HSE12s gives LiGePSe (No. 160) a calculated Eg (direct) of 0.893 eV and an orientationally averaged effective hole mass (harmonic average) of 0.471 m₀.
HISS gives TiRuFeGe (No. 216) a calculated Eg (direct) of 2.079 eV and an orientationally averaged effective hole mass (harmonic average) of 0.324 m₀.
r2SCAN0 predicts that C2INO (P-1) (at 2 GPa) has a calculated Eg (direct) of 3.650 eV.
MS1 gives LaYTl2S4 (No. 10) ((001) biaxial strain, ε = +2.4%) a calculated Eg (direct) of 2.419 eV.
MGGAC predicts that ZrSn3S7Se (No. 160) has a calculated Eg (direct) of 1.472 eV.
HSE06 predicts that BAl6P6As (No. 160) has a calculated Eg (direct) of 1.380 eV.
WC predicts that PbSiO4 (No. 113) (same cell size and shape as SnSiO4) has a calculated Eg (direct) of 0.929 eV.
r2SCAN predicts that pyrite platinum pernitride (under uniaxial strain of +1.5% in the [001] direction) has a calculated Eg (direct) of 1.734 eV.
DD-RSH-CAM+SOC gives RbTlSn2Cl6 (No. 146) a calculated Eg (direct) of 3.757 eV.
DD-RSH-CAM predicts that CsRbTlInO4 (No. 10) has a calculated Eg (direct) of 3.649 eV.
HSE06 predicts that BeHgMgTe3 (No. 44) has a calculated Eg (direct) of 1.830 eV.
LC-ωPBE gives Li2MgZnBi2 (No. 115) a calculated Eg (direct) of 4.302 eV.
SOGGA gives ordered Sc0.75Ga0.25N (No. 65) ((010) biaxial strain, ε = -1.5%) a calculated Eg (direct) of 0.308 eV.
GW (G₀W₀@HSE06) predicts that ZnHfN2 (I-42d) (+2.4% biaxial strain in the (001) plane) has a calculated Eg (direct) of 4.021 eV.
B3LYP gives Li2MgSiSe3S (No. 1) (same cell size and shape as Li2MgGeSe3S) a calculated Eg (direct) of 4.244 eV.
B3PW91 gives Al3NP2 (P3m1) (-1% biaxial strain in the (0001) plane) a calculated Eg (direct) of 1.275 eV.
r2SCAN gives β-beryllium oxide (under uniaxial strain of -0.5% in the [001] direction) a calculated Eg (direct) of 8.103 eV. In experiments on unstrained BeO (wurtzite, P63mc), the band gap is 10.63 eV (77 K, direct).
HSE06+D3 gives boron monosulfide (No. 164) a calculated Eg (direct) of 4.422 eV.
r2SCAN predicts that In4BAs2PSb2 (No. 8) (-2.4% equibiaxial strain in (001), other strain components zero) has a calculated Eg (direct) of 0.215 eV.
HSE06 gives ordered Sn0.8Ge0.2Te (No. 79) ([100]–[001] shear strain: +3.38%) a calculated Eg (direct) of 0.436 eV, an E_strained − E_unstrained of -1.792 meV/atom and a shear stress of 0.069 GPa.
r2SCAN0+SOC predicts that K2CaSn2S4 (No. 12) ((100) biaxial strain, ε = +3.6%) has a calculated Eg (direct) of 2.376 eV.
HSE06 predicts that Au2CdSiSeTe3 (No. 8) has a calculated Eg (direct) of 0.512 eV and an orientationally averaged effective hole mass (harmonic average) of 0.159 m₀.
GW (G₀W₀@HSE06) gives RbAuICl (No. 160) a calculated Eg (direct) of 6.564 eV.
TPSSh gives Ca2ScNbO6 (No. 148) a calculated Eg (direct) of 4.392 eV.